Computed values

* (101) face of α-cristobalite (SiO$_2$) bearing 4.9 NH$_2$ per square nanometre, reaction N-H* + InMe3 → N-InMe2* + CH4 (first ligand exchange), periodic cell with a 1.63 nm² cross section: HSE06-D3(BJ)//r2SCAN+rVV10 (remark: the surface is metastable, as it has a lower form) vacuum-referenced LUMO level of the slab after the step and desorption of any gaseous product -0.97 eV
* Cl-Si(111) surface, reaction AsH3(g) + Cl* → AsH2* + HCl(g) (exchange with a surface group; the two bonds swap partners) at a surface Si atom, periodic cell with a 1.15 nm² cross section: r2SCAN+rVV10 (remark: its k-points omit Γ, so the gap may be too wide) vacuum-referenced LUMO level of the slab after the step and desorption of any gaseous product -4.65 eV
* β-Si3N4(0001) with 6.0 NH2 and 6.0 NH per nm², reaction N-SiH3* + NH2 → N-SiH2* + NH3 (hydrogen abstraction by a radical; following N-H* + SiH3(NiPr2) → N-SiH3* + HNiPr2; the grafted Si is bonded to one NH of the surface), 1.50 nm² cell: HSE06-D3(BJ)//r2SCAN+rVV10 vacuum-referenced LUMO level of the slab after the step and desorption of any gaseous product -2.01 eV
* H/Ge(111) at a coverage of one H on every top-layer Ge atom, etch step (*Ge)SiH2F + H2O(g) → *GeH + SiH2F(OH)(g) (H2O breaking the last Si-Ge back bond), periodic slab with a lateral area of 1.25 nm²: HSE06-D3(BJ)//r2SCAN+rVV10 (remark: its k-points omit Γ, so the gap may be too wide) E$_{LUMO}$ − E$_{vac}$ of the slab (after the step, any gaseous product desorbed) -3.05 eV
* Si$_{0.5}$Ge$_{0.5}$(100) with Si–OH and Ge–H on every dimer, alternating between the two sides of the row, etch step (*Ge)(*GeH)(*Si)Si(OH) + H2O(g) + H2O(g) → (*Ge)(*GeH)Si(OH)2 + *SiH + H2O(g) (H2O breaking the Si-Si back bond, with a second H2O as the proton's relay), reacting Si initially bonded to O (1.66 Å), Si (2.36 Å), Ge (2.40 Å) and Ge (2.47 Å), breaking the 2.36 Å bond, cell area 1.22 nm²: r2SCAN+rVV10 (remark: its k-points omit Γ, so the gap may be too wide; one random arrangement of the alloy) E$_{LUMO}$ − E$_{vac}$ of the slab (after the step, any gaseous product desorbed) -2.90 eV
* 4H-SiC(0001), with one H on each top Si atom, etch step (*C)3SiH + HF(g) → (*C)3SiF + H2(g) (HF replacing H), 0.98 nm² cell: HSE06-D3(BJ)//r2SCAN+rVV10 (remark: on the hexagonally stacked one of this polytype's two terraces) E$_{LUMO}$ − E$_{vac}$ of the slab (after the step, any gaseous product desorbed) -3.29 eV